Relaxed structures from a DFT study of Ge on As's site at the Ga core of the 30° Shockley partial in GaAs (F-43m)

They can include metastable forms and reference structures, such as a clean host or a free molecule. Learned potentials proposed many of the starting structures, and made any amorphous part.

The defect in the dipole's cell (As287Ga288Ge, charge +1), relaxed in r2SCAN:
576
Lattice="21.4436 -19.6645 0.9696 20.3312 19.6645 -0.8532 0 0 16.0337" pbc="T T T"
As 12.495 9.4 -0.355
Ga 28.723 10.222 -0.288
As 17.197 6.131 -0.181
Ga 26.451 6.947 -0.189
As 19.487 9.396 -0.166
As 26.424 9.394 -0.205
Ga 14.829 10.211 -0.235
Ga 21.802 10.209 -0.157
As 14.854 12.671 -0.216
Ga 24.112 13.479 -0.154
As 21.911 2.851 -0.06
Ga 17.263 3.681 -0.112
Ga 24.21 3.673 -0.078
As 24.15 6.124 -0.143
Ga 19.515 6.943 -0.147
As 21.803 12.663 -0.129
Ga 17.183 13.491 -0.143
As 17.243 15.948 -0.071
As 24.135 15.932 -0.084
Ga 19.575 16.78 -0.036
As 12.972 -0.457 0.144
Ga 15.218 0.413 0.058
Ga 22.033 0.4 0.057
Ga 12.989 -2.917 0.287
Ga 26.849 -2.874 0.264
As 29.292 -6.947 0.412
As 31.645 -3.601 0.424
Ga 10.73 -6.303 0.467
Ga 31.621 -6.087 0.505
As 10.758 -3.895 0.474
As 8.393 -7.009 0.592
Ga 6.098 -2.901 0.715
Ga 34.009 -2.802 0.835
As 6.138 -0.428 0.851
Ga 3.899 0.442 0.953
As 41.2 -0.42 1.073
Ga 38.903 0.413 1.114
As 34.151 -0.352 1.234
As 4.22 2.883 1.196
Ga 6.582 3.684 1.264
As 6.637 6.141 1.369
Ga 34.491 3.762 1.491
As 34.527 6.2 1.532
Ga 8.982 6.924 1.559
Ga 11.329 10.245 1.622
As 11.429 2.807 1.684
As 32.191 3.003 1.691
As 13.69 6.127 1.725
Ga 29.895 7.022 1.696
As 29.888 9.453 1.703
As 9.581 -0.622 1.761
Ga 13.745 3.671 1.801
As 27.615 6.147 1.808
Ga 16.018 6.941 1.807
As 16.002 9.397 1.781
As 22.96 9.391 1.844
Ga 18.325 10.214 1.835
Ga 25.267 10.207 1.809
As 25.261 12.656 1.833
As 18.436 2.856 1.918
As 25.373 2.857 1.934
Ga 20.745 3.672 1.933
Ga 27.661 3.694 1.887
As 20.68 6.124 1.868
Ga 22.99 6.939 1.862
As 18.339 12.67 1.863
Ga 20.658 13.489 1.885
Ga 23.023 16.775 1.948
As 30.033 -0.412 2.014
As 20.707 15.944 1.96
As 16.285 -0.414 2.119
As 23.204 -0.423 2.075
Ga 11.766 0.394 2.076
Ga 18.584 0.409 2.079
Ga 25.491 0.406 2.059
As 18.726 -16.789 2.189
Ga 21.04 -15.957 2.162
As 21.106 -13.502 2.244
As 21.041 -3.687 2.198
Ga 16.413 -2.866 2.22
Ga 23.351 -2.875 2.207
Ga 16.501 -12.661 2.305
Ga 23.426 -12.686 2.258
As 16.503 -10.213 2.331
As 23.449 -10.23 2.289
Ga 18.813 -9.402 2.289
Ga 25.773 -9.42 2.336
As 18.789 -6.951 2.275
As 25.765 -6.963 2.313
Ga 21.101 -6.139 2.262
As 14.119 -3.7 2.307
As 28.047 -3.688 2.303
Ga 30.365 -2.834 2.342
Ga 14.158 -6.152 2.351
Ga 28.09 -6.146 2.388
Ga 9.555 -3.009 2.405
Ga 32.172 0.651 2.366
As 30.45 -10.265 2.489
Ga 11.876 -9.429 2.467
As 11.862 -6.99 2.494
As 32.794 -6.942 2.542
Ga 7.233 -6.201 2.612
Ga 35.137 -6.155 2.744
As 7.249 -3.757 2.665
Ga 7.489 0.413 2.742
As 35.192 -3.694 2.817
Ga 37.547 -2.889 2.915
As 2.83 -0.425 2.959
Ga 0.546 0.422 3.006
As 37.786 -0.434 3.114
Ga 35.507 0.373 3.185
As 7.795 2.825 3.257
As 35.62 2.861 3.438
Ga 10.17 3.582 3.609
As 10.164 6.067 3.596
Ga 33.38 7.003 3.555
Ga 31.083 3.856 3.703
As 31.052 6.269 3.688
Ga 12.493 6.925 3.702
As 12.495 9.399 3.652
Ga 28.731 10.236 3.726
As 14.929 2.853 3.85
As 17.191 6.123 3.829
Ga 26.457 6.957 3.816
As 19.488 9.396 3.843
As 26.429 9.406 3.805
Ga 14.828 10.212 3.771
As 14.85 12.674 3.79
As 28.844 2.867 3.865
Ga 17.255 3.67 3.901
Ga 24.215 3.676 3.93
As 24.156 6.129 3.867
Ga 19.511 6.941 3.863
Ga 21.805 10.213 3.852
As 21.814 12.669 3.879
Ga 17.181 13.485 3.87
Ga 24.127 13.49 3.855
As 24.177 15.948 3.923
Ga 28.916 0.389 4.036
As 21.917 2.855 3.95
As 17.238 15.941 3.95
Ga 19.566 16.773 3.979
As 19.77 -0.417 4.081
As 26.635 -0.423 4.09
Ga 15.061 0.41 4.091
Ga 22.062 0.405 4.072
As 22.185 -16.782 4.157
Ga 17.582 -15.957 4.211
Ga 24.514 -15.953 4.175
As 17.58 -3.687 4.222
As 24.531 -3.694 4.232
Ga 19.881 -2.868 4.194
As 12.736 -0.435 4.199
As 17.643 -13.5 4.288
As 24.585 -13.499 4.264
Ga 19.954 -12.68 4.257
Ga 26.917 -12.689 4.331
As 19.967 -10.224 4.289
Ga 15.353 -9.404 4.347
Ga 22.284 -9.41 4.29
As 15.33 -6.958 4.339
As 22.266 -6.956 4.275
Ga 17.634 -6.138 4.281
Ga 24.586 -6.148 4.302
Ga 12.942 -2.882 4.3
Ga 26.846 -2.871 4.271
As 13.051 -10.23 4.435
As 26.951 -10.227 4.353
As 29.299 -6.94 4.415
As 31.66 -3.588 4.411
Ga 29.285 -9.415 4.464
Ga 10.67 -6.135 4.486
Ga 31.629 -6.076 4.506
As 10.637 -3.657 4.498
As 8.382 -6.985 4.606
Ga 6.166 -2.904 4.718
Ga 34.047 -2.855 4.826
As 6.41 -0.44 4.812
Ga 4.083 0.416 4.929
Ga 32.265 0.654 4.862
As 41.168 -0.426 5.103
As 34.394 -0.434 5.212
Ga 38.891 0.419 5.155
As 4.247 2.872 5.195
Ga 6.596 3.674 5.257
As 6.646 6.135 5.365
Ga 34.524 3.771 5.46
As 34.542 6.207 5.532
As 32.244 2.98 5.643
Ga 8.987 6.924 5.56
Ga 11.328 10.246 5.628
As 11.386 2.783 5.715
As 13.678 6.11 5.737
Ga 29.9 7.015 5.712
As 29.89 9.449 5.718
Ga 13.724 3.647 5.819
Ga 27.671 3.691 5.845
As 27.618 6.144 5.813
Ga 16.009 6.932 5.815
As 15.998 9.39 5.787
Ga 18.322 10.209 5.844
Ga 25.264 10.204 5.818
As 25.254 12.651 5.849
As 18.439 2.857 5.925
As 25.381 2.857 5.941
Ga 20.747 3.674 5.939
As 20.68 6.125 5.876
Ga 22.989 6.94 5.868
As 22.957 9.391 5.854
As 18.34 12.666 5.872
Ga 20.66 13.488 5.891
Ga 23.029 16.781 5.945
As 30.268 -0.349 5.999
As 20.712 15.944 5.965
As 16.305 -0.42 6.067
As 23.214 -0.42 6.102
Ga 18.596 0.409 6.055
Ga 25.507 0.406 6.083
As 18.726 -16.783 6.197
Ga 21.041 -15.952 6.172
As 21.046 -3.684 6.213
Ga 16.413 -2.871 6.213
Ga 23.357 -2.872 6.218
As 21.106 -13.497 6.253
Ga 16.514 -12.656 6.307
Ga 23.426 -12.676 6.267
As 16.508 -10.209 6.343
As 23.452 -10.22 6.297
Ga 18.818 -9.398 6.299
Ga 25.779 -9.41 6.345
As 18.792 -6.947 6.288
As 25.777 -6.95 6.32
Ga 14.163 -6.156 6.344
Ga 21.104 -6.136 6.273
As 14.121 -3.706 6.285
As 28.079 -3.665 6.301
Ga 30.402 -2.793 6.331
Ga 11.627 0.383 6.273
Ga 11.876 -9.432 6.436
As 11.865 -6.995 6.434
Ga 28.106 -6.13 6.391
As 30.451 -10.265 6.494
As 32.792 -6.941 6.548
Ga 7.225 -6.211 6.636
Ga 9.522 -3.007 6.624
As 7.223 -3.772 6.714
Ga 35.137 -6.169 6.76
As 35.192 -3.71 6.837
Ga 37.541 -2.887 6.935
As 2.866 -0.417 6.907
Ga 7.347 0.433 6.943
Ga 0.577 0.423 6.98
As 37.763 -0.426 7.158
Ga 35.5 0.455 7.201
As 9.515 -0.614 7.254
As 7.757 2.851 7.285
As 35.628 2.907 7.441
Ga 10.147 3.6 7.631
As 10.154 6.078 7.607
Ga 33.382 7.017 7.55
Ga 31.085 3.763 7.655
As 31.078 6.203 7.683
Ga 12.488 6.928 7.711
As 12.493 9.4 7.659
Ga 28.723 10.223 7.736
As 17.195 6.132 7.837
Ga 26.452 6.946 7.82
As 26.424 9.394 7.812
Ga 14.83 10.206 7.78
As 14.855 12.665 7.801
As 14.949 2.851 7.856
As 28.829 2.892 7.865
Ga 17.26 3.682 7.905
Ga 24.213 3.675 7.932
As 24.15 6.125 7.875
Ga 19.513 6.944 7.871
As 19.486 9.397 7.854
Ga 21.801 10.211 7.861
As 21.802 12.664 7.891
Ga 17.183 13.487 7.878
Ga 24.111 13.48 7.865
As 24.134 15.933 7.936
Ga 29.035 0.45 7.973
As 21.914 2.853 7.957
As 17.243 15.946 7.963
Ga 19.577 16.778 7.989
As 19.734 -0.414 8.094
As 26.738 -0.413 8.08
Ga 15.215 0.414 8.075
Ga 22.037 0.402 8.082
As 22.193 -16.782 8.16
Ga 24.523 -15.956 8.175
Ga 17.606 -15.946 8.225
As 17.566 -3.681 8.231
As 24.552 -3.682 8.238
Ga 19.871 -2.864 8.202
As 12.969 -0.457 8.161
As 17.649 -13.492 8.297
As 24.588 -13.501 8.265
Ga 19.961 -12.674 8.267
Ga 26.922 -12.699 8.334
As 19.974 -10.219 8.298
Ga 22.291 -9.405 8.299
As 15.316 -6.952 8.35
As 22.277 -6.95 8.282
Ga 17.624 -6.134 8.29
Ga 24.598 -6.139 8.308
Ga 12.988 -2.917 8.305
Ga 26.874 -2.867 8.271
As 13.031 -10.204 8.44
As 26.951 -10.234 8.36
Ga 15.344 -9.401 8.354
As 29.295 -6.945 8.424
As 31.642 -3.604 8.418
Ga 29.284 -9.421 8.472
Ga 10.729 -6.302 8.486
Ga 31.625 -6.093 8.519
As 10.757 -3.894 8.492
As 8.392 -7.009 8.614
Ga 6.097 -2.9 8.734
Ga 34.011 -2.893 8.835
As 6.137 -0.427 8.873
Ga 3.898 0.442 8.977
As 41.219 -0.423 9.106
As 34.317 -0.431 9.154
Ga 38.932 0.418 9.167
As 4.218 2.883 9.215
Ga 6.58 3.683 9.281
As 6.635 6.14 9.386
Ga 34.556 3.788 9.48
As 34.538 6.218 9.533
Ga 32.254 0.65 9.635
Ga 8.98 6.921 9.576
Ga 11.326 10.24 9.638
As 11.427 2.807 9.701
As 32.239 3.037 9.69
As 13.689 6.128 9.742
Ga 29.911 6.992 9.702
As 29.895 9.431 9.718
As 9.581 -0.621 9.779
Ga 13.743 3.673 9.818
As 27.62 6.146 9.818
Ga 16.016 6.944 9.825
As 15.999 9.4 9.801
Ga 25.266 10.206 9.824
As 18.434 2.857 9.934
As 25.379 2.856 9.942
Ga 20.743 3.674 9.946
Ga 27.661 3.698 9.866
As 20.678 6.125 9.884
Ga 22.987 6.941 9.876
As 22.959 9.392 9.861
Ga 18.323 10.215 9.854
As 18.336 12.671 9.885
As 25.261 12.655 9.851
Ga 20.655 13.489 9.905
As 20.705 15.944 9.985
Ga 23.022 16.775 9.969
As 16.281 -0.415 10.135
As 23.238 -0.418 10.086
As 30.155 -0.411 10.086
Ga 11.765 0.395 10.094
Ga 18.579 0.409 10.094
Ga 25.54 0.406 10.059
As 18.736 -16.782 10.211
Ga 21.05 -15.953 10.182
As 21.051 -3.682 10.214
Ga 16.411 -2.867 10.236
Ga 23.364 -2.87 10.22
As 21.11 -13.498 10.262
Ga 16.518 -12.653 10.317
Ga 23.431 -12.682 10.275
As 16.508 -10.207 10.346
As 23.453 -10.224 10.306
Ga 18.819 -9.397 10.304
As 25.774 -6.954 10.329
As 18.794 -6.946 10.29
Ga 21.107 -6.134 10.277
As 14.118 -3.703 10.324
As 28.072 -3.676 10.317
Ga 25.778 -9.415 10.352
Ga 14.158 -6.155 10.367
Ga 28.102 -6.142 10.403
Ga 9.555 -3.009 10.423
Ga 30.414 -2.875 10.383
As 30.447 -10.268 10.505
Ga 11.877 -9.435 10.481
As 11.862 -6.995 10.511
As 32.788 -6.949 10.561
Ga 7.232 -6.199 10.631
As 7.249 -3.756 10.684
Ga 35.133 -6.168 10.761
Ga 7.491 0.413 10.76
As 35.171 -3.716 10.85
Ga 37.518 -2.884 10.936
As 2.827 -0.425 10.986
Ga 0.543 0.42 11.043
As 37.725 -0.417 11.125
Ga 35.453 0.461 11.241
As 7.796 2.825 11.274
As 35.632 2.919 11.457
Ga 10.17 3.583 11.627
As 10.163 6.067 11.614
Ga 33.391 6.993 11.571
Ga 31.046 3.799 11.726
As 31.07 6.224 11.698
Ga 12.492 6.926 11.72
As 12.493 9.4 11.67
Ga 28.735 10.228 11.737
As 17.19 6.124 11.846
Ga 26.456 6.955 11.828
As 26.43 9.404 11.818
Ga 14.825 10.217 11.792
As 14.842 12.68 11.816
As 14.928 2.853 11.866
As 28.804 2.892 11.884
Ga 17.254 3.671 11.917
Ga 24.214 3.677 11.939
As 24.156 6.128 11.879
Ga 19.51 6.941 11.88
As 19.487 9.395 11.861
Ga 21.804 10.212 11.869
As 21.814 12.668 11.897
Ga 17.171 13.495 11.887
Ga 24.127 13.489 11.871
As 24.178 15.947 11.941
As 21.917 2.854 11.96
As 17.22 15.953 11.97
Ga 19.551 16.778 11.997
As 19.771 -0.418 12.088
As 26.683 -0.424 12.098
Ga 15.059 0.41 12.108
Ga 22.064 0.404 12.072
Ga 28.954 0.452 12.068
As 22.183 -16.783 12.181
Ga 24.512 -15.955 12.196
Ga 17.606 -15.936 12.235
As 17.58 -3.689 12.237
As 24.543 -3.687 12.248
Ga 19.882 -2.869 12.207
As 12.734 -0.436 12.216
As 17.649 -13.484 12.309
As 24.582 -13.501 12.283
Ga 19.961 -12.67 12.276
Ga 26.913 -12.693 12.349
As 19.971 -10.216 12.306
Ga 22.289 -9.405 12.307
As 22.272 -6.95 12.291
Ga 17.633 -6.14 12.296
Ga 24.593 -6.144 12.318
Ga 12.941 -2.884 12.316
Ga 26.865 -2.877 12.289
As 13.049 -10.239 12.45
As 26.945 -10.233 12.371
Ga 15.352 -9.409 12.364
As 15.329 -6.962 12.355
As 29.285 -6.956 12.437
As 31.644 -3.636 12.45
Ga 29.278 -9.427 12.483
Ga 10.671 -6.139 12.502
Ga 31.613 -6.11 12.534
As 10.637 -3.661 12.515
As 8.384 -6.991 12.619
Ga 6.167 -2.903 12.735
Ga 33.999 -2.833 12.839
As 6.413 -0.439 12.83
Ga 4.086 0.415 12.948
Ge 34.251 -0.431 13.136
As 41.125 -0.421 13.124
Ga 38.829 0.413 13.188
As 4.248 2.871 13.213
Ga 6.596 3.673 13.275
As 6.646 6.134 13.382
Ga 34.532 3.774 13.509
Ga 32.208 0.651 13.602
As 34.533 6.209 13.561
Ga 8.986 6.922 13.578
Ga 11.327 10.244 13.649
As 11.387 2.784 13.732
As 32.206 3.046 13.721
Ga 29.904 6.999 13.726
As 29.893 9.436 13.725
Ga 13.725 3.648 13.836
As 13.678 6.111 13.755
As 27.613 6.151 13.829
Ga 16.009 6.934 13.833
As 15.996 9.393 13.806
Ga 25.265 10.201 13.834
As 18.44 2.856 13.939
Ga 27.645 3.705 13.893
As 20.681 6.124 13.89
Ga 22.99 6.938 13.884
As 22.958 9.389 13.869
Ga 18.321 10.211 13.859
As 25.256 12.649 13.864
As 18.337 12.668 13.885
Ga 20.658 13.489 13.906
As 25.365 2.856 13.952
Ga 20.748 3.673 13.953
As 20.71 15.945 13.977
Ga 23.027 16.781 13.959
As 16.306 -0.421 14.081
As 23.204 -0.424 14.1
As 30.112 -0.395 14.112
Ga 18.597 0.408 14.066
Ga 25.493 0.404 14.079
As 18.713 -16.787 14.225
Ga 21.031 -15.955 14.194
As 21.043 -3.686 14.227
Ga 16.413 -2.872 14.229
Ga 23.354 -2.874 14.231
As 21.101 -13.499 14.272
Ga 16.51 -12.656 14.332
Ga 23.421 -12.679 14.286
As 23.448 -10.223 14.315
Ga 18.815 -9.4 14.317
As 25.769 -6.956 14.34
As 18.79 -6.949 14.305
Ga 21.102 -6.138 14.289
As 14.121 -3.708 14.301
As 28.063 -3.678 14.332
Ga 11.629 0.384 14.29
As 16.505 -10.209 14.362
Ga 25.774 -9.415 14.364
Ga 14.162 -6.159 14.361
Ga 28.097 -6.143 14.415
Ga 30.397 -2.853 14.383
As 30.449 -10.267 14.512
Ga 11.877 -9.44 14.454
As 11.865 -7.001 14.45
As 32.789 -6.947 14.573
Ga 7.226 -6.212 14.649
Ga 9.523 -3.008 14.64
As 7.225 -3.773 14.728
Ga 35.128 -6.146 14.787
As 35.159 -3.69 14.861
As 2.858 -0.416 14.919
Ga 37.506 -2.872 14.952
Ga 0.565 0.42 14.988
Ga 7.351 0.433 14.959
As 37.64 -0.406 15.176
Ga 35.312 0.446 15.222
As 9.518 -0.615 15.27
As 7.759 2.852 15.302
As 35.599 2.896 15.492
Ga 10.149 3.6 15.649
As 10.155 6.078 15.625
Ga 33.373 7.012 15.588
As 31.059 6.223 15.717
Ga 12.489 6.928 15.729
Ga 31.043 3.789 15.759
As 14.951 2.851 15.873
As 28.792 2.895 15.896
As 19.732 -0.416 16.105
As 26.641 -0.423 16.1
Ga 28.902 0.452 16.059
As 22.19 -16.785 16.177
Ga 17.577 -15.953 16.248
Ga 24.52 -15.957 16.192
As 17.564 -3.683 16.247
Ga 19.869 -2.866 16.217
As 17.638 -13.497 16.32
As 24.586 -13.502 16.282
Ga 19.951 -12.679 16.286
As 19.968 -10.224 16.316
Ga 22.284 -9.411 16.317
As 22.268 -6.957 16.3
Ga 17.622 -6.135 16.307
Ga 24.587 -6.148 16.328
As 24.533 -3.692 16.257
Ga 26.921 -12.701 16.351
As 26.95 -10.236 16.378
Ga 15.34 -9.402 16.375
As 15.314 -6.953 16.368
As 13.028 -10.207 16.462
Ga 29.282 -9.422 16.49
